Simulation summary

Calculations on HgCd5S4Se2 (space group P3m1) with Stillinger-Weber (force field) yield a bulk modulus of 60 GPa.